DFT results

Task: estimate the LAK ΔSCF on r2SCAN geometries result for the nearest metal to an H on metal at an O vacancy holding one H (charge +1) in reduced-density amorphous InGaZnO₄ (ρ = 5.53 g cm⁻³) (remark: not checked against measurements; a learned potential made the glass; without the cell's charged background, about 0.2 eV higher per unit of positive charge; some sites aren't minima in HSE06; some sites include a lasting rearrangement of the glass).
Answer: average In 3d chemical shift at 6 indium sites from the mean indium binding energy in the defect-free film 0.24 eV, lowest shift in In 3d core-electron binding energy (ΔCEBE) among 6 indium sites, measured from the indium mean in the defect-free film -0.12 eV and In 3d chemical shift with respect to the average In 3d binding energy in the defect-free film, highest of 6 sites where that atom is indium 0.56 eV